DFT results

Task: estimate the r2SCAN+rVV10//rev-vdW-DF2 result for condensed-phase (solid) La(iPr-guan)3 (molecular solid, space group: C2/c, formula units per primitive cell: 4, packing: hypothetical, from the Nd analog) (remark: the same calculation in rev-vdW-DF2 missed its lab check on differences between like compounds).
Answer: vibrationless sublimation energy Δ_subE at 0 K 162.7 kJ mol⁻¹ and subl. enthalpy (298 K, ΔE_static − 2RT approximation) 157.8 kJ mol⁻¹

Q: What does ωB97M-V/SMD//B3LYP-D4 give for the aqueous cleavage of the Mo-O bond of MoO2(OH)-OMoO2OH (a cluster model of MoO3) by HF (no further explicit waters, etchant at 1 mol/L, a path on which the metal first binds the new group) (remark: this method missed its lab check; includes the metal's uptake of water; the metal may hold too few waters; forms with a further bridge, which can be much lower, were left out)?
A: The ΔG of the reactant complex vs. separated reactants (25 °C) is 13.2 kJ mol⁻¹, the activation free energy ΔG‡ from the isolated reactants to TS1 at 25 °C (H transfer with formation of the Mo-F bond) is 41.6 kJ mol⁻¹, the G(intermediate) − G(separated reactants) at 25 °C (bond intact, new non-aqua ligand on the metal) is -19.1 kJ mol⁻¹, the Gibbs energy of the Mo–O cleavage transition state (TS2) at 25 °C measured from the reactants at infinite separation is 16.8 kJ mol⁻¹ and the Gibbs free energy of the product complex relative to the separated reactants at 25 °C is 10.6 kJ mol⁻¹.

Q: What does r2SCAN ΔSCF give for a Sr_La-F_O pair in hexagonal La₂O₃ (P-3m1, #164) (charge 0, on the O site with 6 La at 2.73 Å, atom: Sr with 6 O at 2.40 to 2.85 Å and 1 F at 2.80 Å, part of the defect) (remark: such values missed their lab check, which had only other elements)?
A: The Sr 3d core-level shift with respect to Sr_La in the -1 charge state is 0.23 eV, the initial-state Sr 3d binding-energy shift with respect to the Sr_La defect with charge -1 is 0.20 eV and the final-state contribution to the Sr 3d core-level shift relative to Sr on the La site in charge state -1 is 0.03 eV.

Q: What does r2SCAN give for (0001) cleavage through a layer of substitutional Mn on Ru sites in Ru (P6₃/mmc, #194) (3.95 Mn atoms/nm² (1 per 4 primitive surface cells), charge-neutral supercell, cleaved between atomic layers 2.13 Å apart) (remark: r2SCAN probably overstates the clean faces' magnetism)?
A: The decohesion stress at 0.25 Å opening without atomic relaxation is 29.2 GPa, the decohesion stress at 0.45 Å opening without atomic relaxation is 36.0 GPa, the decohesion stress at 0.56 Å opening without atomic relaxation is 36.7 GPa, the decohesion stress at 0.65 Å opening without atomic relaxation is 36.3 GPa, the decohesion stress at 0.9 Å opening without atomic relaxation is 32.2 GPa and the decohesion stress at 1.4 Å opening without atomic relaxation is 20.4 GPa.

Q: What does HSE06 give for a Ta_Hf-La_Hf pair in monoclinic HfO₂ (P2₁/c, #14) (charge +1, spin 1/2, about C1 symmetry, nucleus: O with 1 O at 2.09 Å and 4 Hf at 2.21 to 2.49 Å, 2.09 Å from the atom with the most spin)?
A: The ¹⁷O A-tensor eigenvalue of smallest magnitude is 0.88 MHz, the principal component of A(¹⁷O) with the second-largest magnitude is 1.92 MHz, the ¹⁷O HFC principal value Aii (greatest in magnitude) is -228 MHz and the core-polarisation term of the isotropic ¹⁷O HFCC is 65.6 MHz.

Task: estimate the rev-vdW-DF2 result for HI on Si-terminated TaSi₂(10-12) with 7.9 preadsorbed Si atoms per nm² (surface cell area 1.53 nm²) (remark: this method missed its lab check on clean surfaces).
Answer: adsorption energy (negative values indicate binding) -0.38 eV and adsorption energy relative to that on the clean surface (positive = destabilized) -0.04 eV

Q: What does PBE0-D3(BJ)//ωB97X-D3(BJ) give for the gas-phase reaction Mo(N(CH3)2)4 + C6H5OH → Mo(OC6H5)(N(CH3)2)3 + HN(CH3)2 (second reactant: a molecular model of a phenolic hydroxyl; surface modeled: an oxidised carbon mask, or a resist) (remark: not checked against measurements)?
A: The ΔH of reaction at 298 K is -24.1 kJ mol⁻¹.

Q: What does rev-vdW-DF2 give for Hhfac (enol tautomer)/clean Ti(0001) (molecular adsorbate, areal density 0.84 nm⁻²) (remark: the same calculation in r2SCAN+rVV10 missed its lab check; the program warned about an electronic state; at best metastable, as a reacted form is lower in r2SCAN+rVV10)?
A: The E_ads (negative for stable adsorption) is -5.41 eV.